{"compound": "Ga₃As₂Sb(100) slab", "space_group": "I4̄m2", "system": "8.2 Å slab", "method": "DFT-PBEsol", "⟨d_NN⟩ [angstrom]": 2.487, "slab thickness between the outermost nuclei [angstrom]": 6.807, "min. internuclear distance [angstrom]": 2.435}
{"compound": "SrCaZrTiO₆", "space_group": "I4̄", "method": "MACE-MPA-0 (machine-learned potential)", "mean atomic volume [Å³ per atom]": 13}
{"compound": "Ge₃Sn", "space_group": "Pmn2₁", "method": "DFT-r2SCAN", "mean atomic volume [Å³ per atom]": 26}
{"compound": "NaLiGa₂Te₄(100) slab", "space_group": "I4̄", "system": "16.9 Å slab", "method": "HSE06@PBE", "theoretical VBM–CBM gap [eV]": 2.3}
{"compound": "pyrite-type palladium diselenide", "system": "neutral Se interstitial (Seᵢ), 24-atom supercell", "method": "DFT-PBEsol", "maximum atomic displacement in the host lattice [angstrom]": 1.274}
{"compound": "MnFe", "space_group": "P4/mmm", "system": "(110) surface, 6.9 Å film", "method": "DFT-PBEsol", "remark": "doubtful", "vacuum work function [eV]": 4.9}
{"compound": "rock-salt calcium oxide", "method": "PBE+D3(BJ)", "heat of formation [eV per atom]": -3.2, "experiment": "formation enthalpy = -635.5 kJ/mol (298.15 K)"}
{"compound": "C49 TiSi2", "space_group": "Cmcm", "system": "(001) surface, 3.6 Å film", "method": "DFT-PBE", "γ_surf [J m-2]": 1.7}
{"compound": "Ga2AlSb3", "space_group": "P1", "system": "Zn substituting for Ga (site 2 of 4), 1 in 8", "method": "DFT-PBE", "substitution energy E_sub [eV]": 0.4}
{"compound": "Ti₄SnGeO₁₂", "space_group": "C222", "method": "DFT-PBEsol", "theoretical VBM–CBM gap [eV]": 3.5}
{"compound": "Li3Ga2AlO6", "space_group": "C2/m", "method": "PBE+D3(BJ)", "electron effective mass [m0]": 0.45}
{"compound": "Ge₄SSeTe₂", "space_group": "P2₁/m", "system": "2D sheet, 2-layer-thick film", "method": "DFT-HSE06", "ionization energy [eV]": 4.7}
{"compound": "KNaLa2Ti4O12", "space_group": "Imm2", "method": "DFT-PBE", "remark": "doubtful", "electron effective mass [m0]": 0.96}
{"compound": "HfSSe", "system": "2D sheet", "method": "DFT-HSE06", "remark": "doubtful", "ionization energy [eV]": 6.4}
{"compound": "AlBN2", "space_group": "P3m1", "system": "(11-20) surface, 7.2 Å film", "method": "PBE0@PBE", "electron affinity χ [eV]": 1.8}
{"compound": "TlPb(112̄0) slab", "space_group": "R3̄m", "system": "8.6 Å slab", "method": "DFT (LDA)", "γ_surf [J m-2]": 0.5}
{"compound": "thortveitite-type magnesium pyroarsenate(110) slab", "system": "5.1 Å slab", "method": "DFT-PBEsol", "ionization energy [eV]": 7.7}
{"compound": "Rb₃KSe₂Br₁₂", "space_group": "P4̄m2", "method": "DFT-PBE", "enthalpy of mixing ΔH_mix from the Fm3̄m end members K₂SeBr₆ and Rb₂SeBr₆ [meV atom⁻¹]": 0.259}
{"compound": "In₃Ga₅Te₃Se₅", "space_group": "P3m1", "system": "neutral Se vacancy (VSe) (site 1 of 5), 48-atom cell, μ_i = μ_i(pure element)", "method": "PBE+D4", "remark": "doubtful: it includes the strain energy of another functional's geometry", "defect formation energy [eV]": 3.3}
{"compound": "CdHgCl₄", "space_group": "C2/m", "system": "2D sheet, 2-layer-thick film", "method": "PBE+D3", "theoretical lowest direct bandgap [eV]": 2.663}
{"compound": "MgCdSe₂(110) slab", "space_group": "I4̄2d", "system": "8.5 Å slab", "method": "DFT-PBE", "remark": "doubtful: it includes the strain energy of another functional's geometry", "γ_surf [J m-2]": 0.4}
{"compound": "GaAl₂N₃", "space_group": "P3m1", "system": "neutral Al vacancy (VAl) (site 2 of 2), 24-atom supercell", "method": "DFT-PBE", "remark": "doubtful: the moment doesn't fit the electron count, so bands are partly filled on this k-mesh", "net magnetic moment of the simulation cell (spin only) [Bohr magnetons]": 1.408, "maximum local spin moment [Bohr magnetons]": 0.316}
{"compound": "In₄AlP₃As₂", "space_group": "Cm", "system": "neutral In-on-As antisite defect (InAs) (site 2 of 2), 30-atom supercell", "method": "DFT-PBE", "remark": "doubtful: the moment doesn't fit the electron count, so bands are partly filled on this k-mesh", "net magnetic moment of the simulation cell (spin only) [Bohr magnetons]": 0.667, "maximum local spin moment [Bohr magnetons]": 0.099}
{"compound": "γ-brass Co₂Zn₁₁", "system": "Ni substitutional on Zn (NiZn) (site 1 of 3), 1 in every 22 substituted", "method": "DFT-PBEsol", "net magnetic moment of the simulation cell (spin only) [Bohr magnetons]": 0.995, "maximum local spin moment [Bohr magnetons]": 0.266}
{"compound": "Sc₂GaN₃(010) slab", "space_group": "Immm", "system": "8.9 Å slab", "method": "DFT-PBE", "theoretical VBM–CBM gap [eV]": 1.0}
{"compound": "MgTiO₃ (magnesium titanate)", "space_group": "C2/m", "system": "(001) slab, 17.8 Å slab", "method": "DFT-PBE", "electron affinity χ [eV]": 5.8}
{"compound": "PdPb₂", "space_group": "I4/mcm", "method": "DFT-r2SCAN", "electronic DOS in a window of about ±0.4 eV centered on the Fermi energy [states/eV per atom]": 0.455}
{"compound": "GeSi5", "space_group": "Imm2", "system": "(010) surface, 11.6 Å film, hydrogen-capped", "method": "DFT-PBEsol", "surface energy γ relative to the bulk crystal and gas-phase H₂ [J m-2]": 0.180}
{"compound": "β-gallium oxide(100) slab", "space_group": "C2/m", "system": "12.1 Å slab", "method": "DFT-PBE", "ionization energy [eV]": 7.0}
{"compound": "Hf₆ZrN₇", "space_group": "C2/m", "system": "C substitutional on N (CN) (site 2 of 4), dopant: C, 14.3%", "method": "DFT (LDA)", "electronic DOS in a window of about ±0.4 eV centered on the Fermi energy [states/eV per atom]": 0.282}
{"compound": "In7Bi", "space_group": "P-6m2", "system": "Pb substituting for In (site 3 of 3), 4.76% Pb", "method": "DFT (LDA)", "remark": "doubtful: the k-mesh, or the interpolation on it, may be too coarse", "electronic DOS in a window of about ±0.4 eV centered on the Fermi energy [states/eV per atom]": 0.487}
{"compound": "Cu₃Pt", "space_group": "Pm3̄m", "method": "DFT-PBEsol", "volumetric mass density [g/cm³]": 12.96, "⟨d_NN⟩ [angstrom]": 2.595, "unit-cell edge length a [angstrom]": 3.669, "mean bond length at the Cu site for 12-fold coordination [angstrom]": 2.595, "mean bond length at the Pt site for 12-fold coordination [angstrom]": 2.595, "experiment": "a = 3.682 Å (ordered Cu3Au type)"}